Simulation summary

HSE06 on r²SCAN geometries predicts that a Zn atom (bonded to 3 O and 1 H; to 4 O without the defect; 1.71 Å from the defect) at an O vacancy holding two H (charge 0; as two H on metals; the missing O was bonded to 4 Zn; nearest metals Zn at 2.0 Å, Zn at 2.1 Å, Zn at 2.4 Å, Zn at 2.8 Å and Zn at 2.9 Å) in amorphous ternary oxide containing gallium and zinc in a mole ratio of 1 to 5 (remark: such values missed their lab check; a learned potential made the glass; includes a lasting rearrangement of the glass) has an electric quadrupole interaction constant C_Q(⁶⁷Zn) of 28.8 MHz. LAK on r²SCAN geometries gives a Zn atom (bonded to 4 O; 2.93 Å from the defect) at interstitial H (charge -1; as a hydroxyl; nearest metals In at 2.6 Å, In at 2.6 Å, In at 2.6 Å, Ga at 2.7 Å and Zn at 2.9 Å) in amorphous oxide with a metal composition of In:Ga:Zn = 5:1:6 (remark: such values missed their lab check; a learned potential made the glass; it may ionize in a larger cell; metals trap two of the electrons, and in HSE06 such forms are almost never as stable as charge +1; includes a lasting rearrangement of the glass) an electric quadrupole interaction constant C_Q(⁶⁷Zn) of 26.0 MHz. HSE06 on r²SCAN geometries gives a Zn atom (bonded to 4 O; to 5 O without the defect; 2.42 Å from the defect) at an O vacancy holding two H (charge +2; as one H on metal and a hydroxyl; the missing O was bonded to 1 In, 1 Ga and 2 Zn; nearest metals Ga at 1.9 Å, Zn at 2.0 Å, In at 2.6 Å, Ga at 3.3 Å and Zn at 3.5 Å) in amorphous oxide with a metal composition of In:Ga:Zn = 1:1:4 (remark: such values missed their lab check; a learned potential made the glass; the structure isn't a minimum in HSE06) an electric quadrupole interaction constant C_Q(⁶⁷Zn) of -17.8 MHz. r2SCAN gives a Zn atom (bonded to 4 O at 1.91 to 2.05 Å) in amorphous ternary oxide containing gallium and zinc in a mole ratio of 1 to 1 (quenched sample no. 3, free of defects) (remark: such values missed their lab check; a learned potential made the glass) an electric quadrupole interaction constant C_Q(⁶⁷Zn) of -23.9 MHz and an EFG tensor asymmetry of 0.48. LAK on r²SCAN geometries predicts that a Zn atom (bonded to 4 O; 3.45 Å from the defect) at an O vacancy holding one H (charge -1; as H on metal; the missing O was bonded to 3 In; nearest metals In at 2.1 Å, In at 2.6 Å, In at 2.6 Å, Ga at 2.6 Å and Ga at 3.1 Å) in amorphous oxide with a metal composition of In:Ga:Zn = 2:1:3 (remark: such values missed their lab check; a learned potential made the glass; the structure isn't a minimum in HSE06; it may ionize in a larger cell; metals trap two of the electrons, and in HSE06 such forms are almost never as stable as charge +1) has an electric quadrupole interaction constant C_Q(⁶⁷Zn) of 25.4 MHz. r2SCAN predicts that a Zn atom (bonded to 4 O; 2.62 Å from the defect) at interstitial H (charge +1; as a hydroxyl; nearest metals Zn at 2.4 Å, Zn at 2.6 Å, Zn at 2.6 Å, Zn at 2.8 Å and Zn at 2.9 Å) in amorphous In-Zn oxide (In:Zn = 1:5) (remark: such values missed their lab check; a learned potential made the glass; includes a lasting rearrangement of the glass) has an electric quadrupole interaction constant C_Q(⁶⁷Zn) of 23.0 MHz and an EFG tensor asymmetry of 0.38. r2SCAN predicts that a Zn atom (bonded to 4 O; 2.34 Å from the defect) at interstitial H (charge -1; as a hydroxyl; nearest metals Zn at 2.3 Å, Zn at 2.4 Å, Zn at 2.4 Å, Zn at 2.7 Å and Ga at 2.9 Å) in amorphous ternary oxide containing gallium and zinc in a mole ratio of 1 to 2 (remark: such values missed their lab check; a learned potential made the glass; it may ionize in a larger cell; metals trap two of the electrons, and in HSE06 such forms are almost never as stable as charge +1; includes a lasting rearrangement of the glass) has an electric quadrupole interaction constant C_Q(⁶⁷Zn) of 19.2 MHz and an EFG tensor asymmetry of 0.57. LAK on r²SCAN geometries gives a Zn atom (bonded to 3 O and 1 H; to 4 O without the defect; 1.84 Å from the defect) at an O vacancy holding one H (charge +1; as H on metal; the missing O was bonded to 2 Ga and 1 Zn; nearest metals Zn at 1.9 Å, Ga at 2.0 Å, Ga at 2.5 Å, Ga at 3.1 Å and Ga at 3.2 Å) in amorphous Ga-Zn oxide (Ga:Zn = 2:1) (remark: such values missed their lab check; a learned potential made the glass) an electric quadrupole interaction constant C_Q(⁶⁷Zn) of 30.0 MHz.